According to DD-PBE0 on HSE06 geometries, the point defect Ni_i in monoclinic HfO2 (P21/c, monoclinic) (charge +1, spin 1/2, about Ci symmetry, nucleus: Hf with 7 O at 2.05 to 2.22 Å, 2.93 Å from the atom with the most spin, mean of 2 alike) (remark: hardly checked against measurements for such a metal; the isotropic part lacks core polarization) has a Hf-177 isotropic HFCC of -1.69 MHz and a ¹⁷⁷Hf anisotropic hyperfine parameter b (A∥ = a + 2b) of -0.05 MHz.